DFT results

Experiment gives ZrO2 (monoclinic, P21/c) at ambient pressure a highest zone-centre phonon of 757 cm⁻¹ (highest Raman-active mode, Raman spectroscopy). Within r²SCAN, cubic ZrO2 in Fm-3m (at 6 GPa) (remark: without LO-TO splitting) is found to have a highest zone-center phonon frequency of 594 cm⁻¹.
Within MACE-MPA-0 (machine-learned potential), GaBC in P-6m2 (remark: doubtful: it relaxed to a cell whose proportions differ from the given one's by over 8%; without LO-TO splitting) is found to have a highest zone-center phonon frequency of 655 cm⁻¹.
Ga2AlAs3 in P3m1 (ε_biax = +0.8% in the (0001) plane) was studied in GFN1-xTB (tight binding) (remark: without LO-TO splitting), where its highest zone-center phonon frequency equals 325 cm⁻¹.
KScO2 in R-3m was studied in PBE (remark: without LO-TO splitting), where its highest zone-center phonon frequency equals 507 cm⁻¹.
Within PET-OMat-S (machine-learned potential), AuCrTe2 in P-3m1 (remark: without LO-TO splitting) is found to have a highest zone-center phonon frequency of 173 cm⁻¹.
AlTaO4 in Cmmm was studied in PBEsol (remark: without LO-TO splitting), where its highest zone-center phonon frequency equals 841 cm⁻¹.
Mg2AsCl in P3m1 (ε_biax = +2.4% in the (0001) plane) was studied in PBE+D3(BJ) (remark: without LO-TO splitting), where its highest zone-center phonon frequency equals 342 cm⁻¹.
HfSnO4 in Cmmm was studied in PBEsol (remark: without LO-TO splitting), where its highest zone-center phonon frequency equals 762 cm⁻¹.
K2SrCdSb2 in Pmc21 was studied in PBEsol (remark: without LO-TO splitting), where its highest zone-center phonon frequency equals 152 cm⁻¹.
Within MACE-MPA-0 (machine-learned potential), TaWCN in Pmm2 (remark: without LO-TO splitting) is found to have a highest zone-center phonon frequency of 446 cm⁻¹.
Within PET-OMat-S (machine-learned potential), an atomically thin sheet of ZrTe2I2 (remark: without LO-TO splitting) is found to have a highest zone-center phonon frequency of 225 cm⁻¹.
Within SevenNet-l3i5 (machine-learned potential), Co2Cu3Al5 in P4/mmm (remark: without LO-TO splitting) is found to have a highest zone-center phonon frequency of 346 cm⁻¹.
Ni3Au in Pm-3m was studied in PBEsol (remark: without LO-TO splitting), where its highest zone-center phonon frequency equals 259 cm⁻¹.
SiI3 in C2/m was studied in SevenNet-l3i5+D3(BJ) (machine-learned potential) (remark: without LO-TO splitting), where its highest zone-center phonon frequency equals 514 cm⁻¹.
W2Mo2SeS7 in Cm was studied in PET-OMat-S+D3(BJ) (machine-learned potential) (remark: without LO-TO splitting), where its highest zone-center phonon frequency equals 458 cm⁻¹.
Within MACE-MPA-0 (machine-learned potential), KRbAu2 in Fm-3m (under biaxial strain of -2.4% in the (001) plane, other dimensions fixed) (remark: without LO-TO splitting) is found to have a highest zone-center phonon frequency of 104 cm⁻¹.